Computed values

A gold-on-rhodium substitution in tetragonal CaRh2P2 (calcium rhodium phosphide) in I4/mmm, tetragonal (1/10 substitution) was studied in BEEF-vdW (remark: doubtful: it includes the strain energy of another functional's geometry), where its energy of substitution equals 1.9 eV.